Compound & Space group & System & Theory & Remark & Result \\
\hline
wurtzite GaN & P63mc & Fe on Ga's site next to interstitial Li, charge +1, spin 5/2, about Cs symmetry, nucleus: Ga with 4 N at 1.94 to 1.95 Å, 3.19 Å from the atom with the most spin & r²SCAN on HSE06 geometries & the isotropic part lacks core polarization; in a test radical the isotropic part was over 25% off the all-electron value & isotropic hf interaction constant a of ⁶⁹Ga 5.86 MHz; axial hyperfine coupling constant b of ⁶⁹Ga (with A∥ = a + 2b) 1.17 MHz \\
amorphous gallium zinc oxide with an atomic Ga:Zn ratio of 2:1 & - & Ga atom (bonded to 4 O; 2.92 Å from the defect) at interstitial H (charge -1; as a hydroxyl; nearest metals Ga at 2.4 Å, Ga at 2.6 Å, Ga at 2.8 Å, Ga at 2.9 Å and Ga at 3.1 Å) & LAK on r²SCAN geometries & such values missed their lab check; a learned potential made the glass; metals trap two of the electrons; the sign means little, as η is near 1 & C_Q (e²qQ/h) of ⁷¹Ga 14.3 MHz \\
polar orthorhombic (Pca21) HfO2 with Sc on 6.25% of the cation sites and compensating vacancies on 1.56% of the O sites & - & (001) thin film, in-plane biaxial strain -2%, one Hf30Sc2O63 quasirandom supercell, homogeneous ferroelectric switching with the path passing through the tetragonal polymorph & GGA-PBEsol & not checked against measurements & ferroelectric switching energy barrier 62.0 meV per formula unit; end-point energy difference of the switching path (final minus initial) at fixed dopant arrangement 5.9 meV per formula unit; half of the polarisation reversal 2P_s along the c-axis 56.3 μC/cm2 \\
bulk SnF4 crystal & I4/mmm & etch reaction SnF4(s) + 2 THF(g) → SnF4(THF)2(g) & HSE06-D3(BJ)//r²SCAN+rVV10 & only r2SCAN+rVV10 has a lab check's verdict & energy change of the overall reaction per etched atom -0.11 eV \\
gas-phase oxidative addition Ru(PhEt) + H2S → RuH(PhEt)(SH) & - & PhEt: ethylbenzene & ωB97X-D3(BJ) & - & bond distance d(S–H) (reactant 2, reacting bond) 1.34 Å; BO_Mayer(S–H) of the reacting bond in reactant 2 0.99; S Hirshfeld charge (reactant 2) -0.13 e \\
β-Ga2O3 & C2/m & In on Ga's site next to Mg on Ga's site, charge 0, spin 1/2, on the Ga site with 6 O at a mean 2.00 Å and the Ga site with 6 O at a mean 2.00 Å, about C1 symmetry, nucleus: Mg with 6 O at 1.97 to 2.16 Å, part of the defect, 2.13 Å from the atom with the most spin & DD-PBE0 on HSE06 geometries & - & magnesium-25 quadrupole coupling constant eQV_zz/h 6.88 MHz; ∫(ρ↑ − ρ↓) dV over the atom's Voronoi cell -0.004 electrons \\
single Sn adatom on the W(211) surface & - & - & GGA-PBEsol & - & nearest-neighbor W distance at the lowest-energy site 2.83 Å; z_ad − z_top(clean) at the lowest-energy site 1.49 Å; Bader charge at the most stable site -0.12 e; magnitude of the adatom's Hirshfeld magnetic moment (spin only) at the lowest-energy site 0.00 μB \\
clean Ru(0001) & - & C atom (in C7H9Ru; bonded to 3 H and C) of the adsorbed product of the step Ru(EtCp)2 → Ru(EtCp)* + EtCp*, adsorption density 0.99 nm⁻² & r²SCAN+rVV10 & the product may have lower forms & C-H bond length (min) 1.09 Å; largest bonded C–H distance 1.10 Å; length of the C–C bond 1.52 Å; vertical distance above the highest heavy atom of the adsorbate-free surface 3.7 Å \\
hexagonal Os & P6_3/mmc & fluorine hopping between interstitial positions, at the highest-energy transition state for diffusion along [001], F coordinated by 6 Os & r2SCAN meta-GGA & - & QTAIM atomic charge q(F) -0.77 e; QTAIM atomic basin volume of F 6.5 Å^3 \\
beta-Si3N4 & - & oxygen–oxygen defect pair (O_N–O_i), 3-coordinate N site, mean N–Si bond length 1.73 Å, spin-only moments 1 μB (charge 0) and 0 μB (charge -1) & r2SCAN meta-GGA & from an extrapolated curve; such barriers missed their lab check, and real ones can be far lower & nonradiative electron capture barrier in the Marcus approximation, charge state 0 before capture 1.71 eV; hole capture barrier E_b (classical, CCD, initial charge state q = -1) 0.06 eV; Marcus activation energy for hole capture by the defect in charge state -1 0.05 eV \\
amorphous In-Zn oxide (In:Zn = 1:1) & - & Zn atom (bonded to 4 O; 2.89 Å from the defect) at interstitial H (charge -1; as H on metal; nearest metals In at 1.8 Å, In at 1.9 Å, Zn at 2.9 Å, Zn at 3.0 Å and Zn at 3.2 Å) & HSE06 on r²SCAN geometries & such values missed their lab check; a learned potential made the glass; usually not the lowest form at this charge & zinc-67 quadrupolar coupling C_Q 24.9 MHz \\
reaction SiH4* → SiH3* + H* on Si-terminated tetragonal MoSi2(112) precovered with 3.6 (Cp) per nm² & - & in-plane cell area 1.65 nm² & RPBE//rev-vdW-DF2 & not checked against measurements; the layer rearranges into a higher form than its reference, and a lower one may exist; the search may have missed a lower arrangement of the layer & ΔE of reaction with adsorbates at infinite separation 0.22 eV \\
α-quartz SiO2 & - & phosphorus–oxygen defect pair (P_Si–O_i), total magnetic moment 1 μB for q = 0 and 0 μB for q = -1, metastable configuration at q = 0 & HISS & this method missed its lab check & (0/−) level relative to the valence band maximum 3.49 eV; (0/−) level's depth below the conduction band minimum 5.49 eV \\
gaseous BiF5 & - & name: bismuth pentafluoride & binary-encounter-Bethe (BEB) theory on G0W0 levels//ωB97X-D3(BJ) & not checked against measurements & total electron-impact ionization cross section at 20 eV 1.16 Å²; total electron-impact ionization cross section at 30 eV 3.99 Å²; total electron-impact ionization cross section at 50 eV 7.13 Å²; total electron-impact ionization cross section at 70 eV 8.49 Å²; total electron-impact ionization cross section at 100 eV 9.13 Å²; total electron-impact ionization cross section at 200 eV 8.40 Å² \\
outward oxygen transport at the (111)-oriented rhodium surface & - & weakest-bound O_ads of 8 per cell (14.2 atoms nm⁻²), starting 2.15–4.3 Å below the surface and ending in the first 2.15 Å below it, both at minimum-energy sites, coadsorbates staying on the surface & BEEF-vdW + harmonic transition-state theory on rescaled rev-vdW-DF2 geometries and vibrations & not checked against measurements & rate constant at 200 °C expressed as log₁₀(k/s⁻¹) 1.2; rate constant at 300 °C expressed as log₁₀(k/s⁻¹) 3.3; rate constant at 400 °C expressed as log₁₀(k/s⁻¹) 4.8 \\
In-Ga-Zn oxide (amorphous, 10:1:1 metal atomic ratio) & - & O atom (bonded to 2 In and 1 Zn; 3.19 Å from the defect) at an O vacancy (charge +2; the missing O was bonded to 2 In and 1 Zn; nearest metals Zn at 2.2 Å, In at 2.3 Å, In at 2.9 Å, Ga at 3.0 Å and In at 3.6 Å) & r2SCAN meta-GGA & such values missed their lab check; a learned potential made the glass & ¹⁷O C_Q 5.59 MHz; η_Q 0.45 \\